Computed values

With DFT-LDA, we obtain for orthorhombic Mn3Mo2Nb3Ta3W (Imm2, no. 44) (remark: doubtful: it includes the strain energy of another functional's geometry) a ΔE_mix vs. F-43m TaNbMoMn and F-43m TaNbWMn of -0.359 meV atom⁻¹.